formula	space group	system	functional	remark	result
titanium monosilicide (TiSi)	Pnma	phosphorus hopping between interstitial positions	r²SCAN	not checked against measurements	[010] migration barrier ΔE_mig without zero-point vibrational energy (ZPVE) 1.44 eV; ZPE-corrected diffusion barrier along [010] 1.43 eV
(001)Si/HfO2 structure	-	Si dangling bond (backed by two Si and one O) (charge 0; spin moment 1 μB; 0.5 Å into the Si from the interface; nearest its centre are Si at 0.0 Å, O at 1.7 Å and Si at 2.4 Å) in a stack	PBEsol on HSE06 geometries	atoms' shifts narrowly missed their lab check; one small model of the interface	defect-induced Si 2p XPS binding energy shift in the initial-state approximation, averaged over 2 atoms located 4.1 Å from the center of the defect 0.01 eV
aqueous-phase [Ce(C2H7O7P2)(H2O)6]2+	-	square antiprismatic, doublet, ligand bound by 2 phosphoryl O, protonated at alcohol O and phosphoryl O ×3; ligand, in any protonation state: 1-hydroxyethane-1,1-diphosphonate	B3LYP-D4/C-PCM with no outer waters	-	highest normal-mode frequency (harmonic) 3838 1/cm
boron nitride (BN)	P6_3/mmc	layered hexagonal structure, (0001)[2-1-10] shear, other stresses relaxed	r2SCAN+rVV10	-	gap between the layers (at 0% shear strain) 3.263 Å; gap between the layers (at 1.4% shear strain) 3.263 Å; gap between the layers (at 3.5% shear strain) 3.267 Å; gap between the layers (at 7% shear strain) 3.275 Å; gap between the layers (at 8.8% shear strain) 3.281 Å; gap between the layers (at 10.5% shear strain) 3.287 Å
reactant complex of the gas-phase oxidative addition MoHCp(CO)2 + Si2H6 → MoH(SiH3)2Cp(CO)2	-	singlet state	r2SCAN-D4//ωB97X-D3(BJ)	not checked against measurements	enthalpy relative to the separated reactants at 298 K -147.2 kJ mol⁻¹
Ga vacancy near the interface of SiO2 on polar GaN	-	1.2 Å into the GaN from interface 2, the N face, (000-1), of GaN against SiO2, at a site bonded to 4 N, Fermi level at the VBM of GaN, against α-Ga	HSE06	one site in one model; the defect moves or rebonds away from this site; a hybrid's energy for a metal is a doubtful reference; not checked against measurements	ΔHf (q = -1) 8.04 eV; ΔHf (q = -2) 9.83 eV
monoclinic HfO2	P21/c	N on O's site next to a vacancy of O, on the O site with 3 Hf neighbours at a mean 2.08 Å and the O site with 3 Hf neighbours at a mean 2.08 Å, net spin 0 μB at charge +3 and 1 μB at charge +2, in a metastable form at charge +3	r²SCAN	one charge is never the lowest (negative U); one vibration describes it poorly; from an extrapolated curve; such values missed their lab check	mean number of phonons emitted (Huang–Rhys factor) on relaxing in charge state +3 from the charge +2 geometry 26
Ga vacancy with added 3 H near the interface of pseudomorphic Al0.25Ga0.75N on GaN(0001)	-	4.2 Å into the Al0.25Ga0.75N from interface 1, the Ga face, (0001), of GaN against Al0.25Ga0.75N	r²SCAN	one site in one model; shallow levels aren't counted	q(EF = E_VBM), GaN 1 e; stable charge state for the Fermi level at the GaN conduction band minimum 0.00 e
Zn(C2H5)2* → Zn(C2H5)* + C2H5* step on acac-precovered Mo(110) (2.3 acac nm⁻²)	-	1.75 nm² cell, acac: acetylacetonate	RPBE//rev-vdW-DF2	the layer has a lower arrangement that the search missed; the clean surface's cell may differ in width	transition-state energy relative to that on the clean surface, both referenced to the gas phase 1.37 eV
wet-etch step in which aqueous NH2O⁻ breaks the Ge-Si bond of the SiGe cluster model Ge(OH)3-SiH3	-	3 additional explicit H₂O, etchant at 1 mol L⁻¹, associative reaction path	ωB97M-V/SMD//B3LYP-D4	this method missed its lab check	ΔG(separated reactants → reactant complex) at 25 °C -12.6 kJ mol⁻¹; Gibbs free energy of the first transition state (Ge-O bond formation) relative to the separated reactants at 25 °C -2.7 kJ mol⁻¹; relative Gibbs energy of intermediate 1 (adduct, 25 °C, separated reactants = 0) -4.9 kJ mol⁻¹; Gibbs free energy of TS2 (Ge–Si bond cleavage) relative to the separated reactants at 25 °C 86.8 kJ mol⁻¹; Gibbs free energy of the second intermediate (bond cleaved, new group on the central atom) relative to the separated reactants at 25 °C 75.8 kJ mol⁻¹; Gibbs free energy change at 25 °C from the isolated reactants to the third transition state (transfer of hydrogen) 79.4 kJ mol⁻¹
layered hexagonal (held flat) GaN with Ca on 33.3% of the cation sites and Nb on 16.7% of the cation sites	-	stress-free, one quasi-random Ga24Ca16Nb8N48 cell	r2SCAN+rVV10	-	effective coordination number of N 3.7; average first-shell bond length of N 2.066 Å
amorphous indium gallium zinc oxide with an atomic ratio of In:Ga:Zn = 1:1:2	-	O atom (bonded to 1 Ga and 2 Zn; 3.16 Å from the defect) at an O vacancy holding one H (charge +1; as H on metal; the missing O was bonded to 1 Ga and 3 Zn; nearest metals Zn at 1.8 Å, Zn at 1.8 Å, Zn at 2.2 Å, Ga at 2.7 Å and Zn at 3.3 Å)	HSE06 on r2SCAN geometries	such values missed their lab check; a learned potential made the glass	oxygen-17 quadrupolar coupling C_Q 5.57 MHz